{"formula": "ZrO2", "sg": "Pca21", "case": "(010) surface, 15.3 Å film", "xc": "DFT-r2SCAN", "VBM depth below vacuum [eV]": 7.32}
{"formula": "rocksalt HfN", "case": "C substituting for N (C_N), 1 in 16", "xc": "DFT-r2SCAN", "remark": "doubtful: it includes the strain energy of another functional's geometry", "ΔE_sub [eV]": 1.07}
{"formula": "GeSSe", "sg": "P2/m, No. 10", "case": "two-dimensional structure, 1 layer", "xc": "PBE+D3(BJ)", "cleavage energy [J/m²]": 0.36}
{"formula": "CuCo", "sg": "P-6m2, No. 187", "xc": "DFT-PBEsol", "density of states within about 0.2 eV of the Fermi energy [states/eV per atom]": 1.052, "mean magnitude of the group velocity on the Fermi surface [10⁵ m/s]": 3.106, "spin polarization P close to the Fermi level [%]": -67.72, "largest local magnetic moment (spin contribution) [μB]": 1.618}
{"formula": "GeO2", "case": "(100) film, about 11 Å thick", "xc": "DFT-PBEsol", "VBM depth below vacuum [eV]": 8.33}
{"formula": "fluorite-type CoSi2", "sg": "Fm-3m, No. 225", "case": "Au substituting for Co (Au_Co), 1 in 8", "xc": "DFT-PBEsol", "density of states within about 0.4 eV of the Fermi energy [states/eV per atom]": 0.277}
{"formula": "InAgLi2", "sg": "F-43m, No. 216", "case": "neutral Ag on the Li site (Ag_Li) (next to 4 Ag and 4 Li), 32-atom cell, from the pure elements", "xc": "BLYP", "remark": "doubtful: it includes the strain energy of another functional's geometry", "formation energy [eV]": 0.67}
{"formula": "Li2Si", "sg": "R-3m, No. 166", "case": "neutral native Li interstitial (Li_i), 24-atom cell, Si-rich", "xc": "DFT-PBE", "formation energy [eV]": -0.38}
{"formula": "Y2TaNbO8", "sg": "P2", "case": "N substituting for O (site 3 of 4), 6.25% N", "xc": "mBJ", "calculated HOMO-LUMO energy gap ΔEHL [eV]": 2.715}
{"formula": "SnNbSeS3", "sg": "Pm, No. 6", "xc": "DFT (LDA)", "density of states at the Fermi energy [states/eV per atom]": 0.463}
{"formula": "NaBiF6", "sg": "Fm-3m", "case": "neutral Na vacancy, 32-atom cell", "xc": "DFT-HSE06", "remark": "doubtful", "M_tot per cell [μB]": 1}
{"formula": "Sc2YN3", "sg": "P-3m1, No. 164", "case": "neutral native N interstitial (N_i), 24-atom cell", "xc": "DFT-PBEsol", "largest displacement of a host atom [Å]": 0.584}
{"formula": "wurtzite AlN", "case": "(10-10) surface plane, 10.8 Å film", "experiment": "bulk AlN (2H, P63mc): band gap 6.2 eV (direct)", "xc": "HSEsol", "calculated electronic band gap [eV]": 3.79}
{"formula": "Ru5Ni3Ge2Si2", "sg": "Pm, No. 6", "xc": "DFT (LDA)", "calculated electronic band gap [eV]": 0.00}
{"formula": "Zr3Mg", "sg": "Pm-3m, No. 221", "case": "(1 1 1) surface plane, 10.2 Å film", "xc": "DFT-PBEsol", "E_surf [J/m²]": 1.60}
{"formula": "TaWGe4", "sg": "Cmmm", "xc": "WC", "density of states within about 0.2 eV of the Fermi energy [states/eV per atom]": 0.280}